compound	space group	case	method	result
ZnBeSe2	I-42d	temperature: 300, mass of: Be, mass: 65.4	Boltzmann equation in r2SCAN+rVV10, with Be's mass set to 65.4	mean lattice thermal conductivity at 300 K by the Boltzmann equation in r2SCAN, with one element's mass changed 18.90 W/(m K); lattice thermal conductivity in its best direction at 300 K by the Boltzmann equation in r2SCAN, with one element's mass changed 19.36 W/(m K); lattice thermal conductivity in its worst direction at 300 K by the Boltzmann equation in r2SCAN, with one element's mass changed 17.96 W/(m K); ratio of the best direction's lattice thermal conductivity to the worst's at 300 K by the Boltzmann equation in r2SCAN, with one element's mass changed 1.08; mean lattice thermal conductivity with one isotope of each element at 300 K by the Boltzmann equation in r2SCAN, with one element's mass changed 19.87 W/(m K); mean width of the phonons, as a share of their frequency, at 300 K by the Boltzmann equation in r2SCAN, with one element's mass changed 0.55 %
Nb3BaO6	No. 182	-	r2SCAN	shear modulus 59 GPa; Young's modulus 152 GPa